Calculated properties

[hybrid DFT (HSE06)] AgIn2F7 (space group R-3m), under uniaxial strain of -0.75% in the [0001] direction: mean ε_trans = 0.182 %
[HSE06+D3(BJ)] C22H18O2 (space group P-1), P = 0.5 GPa (remark: doubtful: the cell isn't fully relaxed): calculated band gap = 3.2 eV
[r2SCAN+rVV10] CdGeMg2O4 (space group Pmm2), same cell size and shape as CdSnMg2O4: average distance from each atom to its closest neighbor = 2.026 Å, average distance from the Ge site to its 4 nearest neighbors = 2.092 Å
[GFN1-xTB (tight binding)] GeC (space group P63/mmc), uniaxial [0001] strain of -3.6%, laterally clamped (remark: doubtful: it relaxed to a cell whose proportions differ from the given one's by over 8%): calculated band gap = 1.6 eV
[rSCAN] LuFeNSe (space group P4/mmm) (remark: not the ground state; doubtful: the run may have ended in a false, metastable or unconverged electronic or spin state): density of states within about 0.2 eV of the Fermi energy = 0.723 states/eV per atom, mean Fermi velocity ⟨v_F⟩ = 2.434 10⁵ m/s, near-E_F spin polarization = -75.71 %
[DFT (r2SCAN)] Pb2CaNAs (space group P4/mmm): ΔE_f = -0.1 eV/atom
[DFT (PBEsol)] Mn2FePt9 (space group P-3m1): atomic volume = 14 Å^3/atom
[DFT (PBEsol)] Rb3CoH6 (space group Fm-3m) (remark: without LO-TO splitting): ω_max(Γ) = 1849 cm-1
[r2SCAN+D3(BJ)] TaPtSe4 (space group P2/m), P = 1 GPa: density of states within about 0.2 eV of the Fermi energy = 0.516 states/eV per atom
[hybrid DFT (HSE06)] Be2Zn5S7 (space group R3m), (0001) biaxial strain, ε = +3%: calculated smallest valence-to-conduction band gap at the same k-point = 3.615 eV, directional harmonic mean hole mass ⟨1/m_h*⟩⁻¹ = 0.571 mₑ, E_strained − E_unstrained = 15.82 meV/atom, ⟨σ_∥⟩ (tension positive) = 4.413 GPa
[PBEsol+DMFT] TiCrP (space group P-62m), (0001) biaxial strain, ε = +2.4%: largest screened d-shell local moment in the paramagnetic phase = 0.266 μB, max. d-shell μ_inst = 1.937 μB, mass enhancement m*/m = 1.289
[MACE-MPA-0 (machine-learned potential)] Ta3PdSi3 (space group C2/m): isotropic shear modulus μ (Hill approximation) = 62.95 GPa, Young's modulus (Voigt–Reuss–Hill average) = 172.8 GPa, Poisson's ratio ν_H in the Hill approximation = 0.372, isotropic aggregate V_P = 5.189 km/s, polycrystalline transverse sound velocity = 2.340 km/s, Debye temperature Θ_D from the average sound velocity = 317.6 K